Computed values

Compound  Symmetry  Case  Method  Remark  Anisotropic ¹⁸³W hyperfine coupling constant b (A∥ = a + 2b) [MHz]
wurtzite gallium nitride  -  W_i, charge +3, spin 1/2, about Cs symmetry, nucleus: W with 5 N at 1.97 to 2.49 Å and 1 Ga at 2.40 Å, part of the defect and with the most spin  r²SCAN on HSE06 geometries  transition-metal guests' couplings missed their lab check; the orbital term is left out, and may be large; the isotropic part lacks core polarization; in a test radical the isotropic part was over 25% off the all-electron value  -25.6
diamond cubic silicon  Fd-3m  W_Si, charge 0, spin 1, about Td symmetry, nucleus: W with 4 Si at 2.44 to 2.45 Å, part of the defect and with the most spin  DFT-HSE06  transition-metal guests' couplings missed their lab check; the orbital term is left out, and may be large; the isotropic part lacks core polarization; in a test radical the isotropic part was over 25% off the all-electron value  0.00